crystal, symmetry, theory, result
CaMg14VO16, #123, r²SCAN+U, Bader volume averaged over Ca sites 9.7 Å³; Bader volume averaged over Mg sites 4.6 Å³; Bader volume averaged over V sites 9.5 Å³; Bader volume averaged over O sites 14.2 Å³
YPt2In, #11, r2SCAN, Bader volume averaged over Y sites 14.7 Å³; Bader volume averaged over Pt sites 24.2 Å³; Bader volume averaged over In sites 17.6 Å³
Tl2MgGeCl6, R-3, r²SCAN+rVV10, Bader volume averaged over Tl sites 31.1 Å³; Bader volume averaged over Mg sites 5.4 Å³; Bader volume averaged over Ge sites 15.4 Å³; Bader volume averaged over Cl sites 29.1 Å³
Zr4ZnGaN2, #187, r2SCAN, Bader volume averaged over Zr sites 14.3 Å³; Bader volume averaged over Zn sites 23.4 Å³; Bader volume averaged over Ga sites 23.8 Å³; Bader volume averaged over N sites 12.4 Å³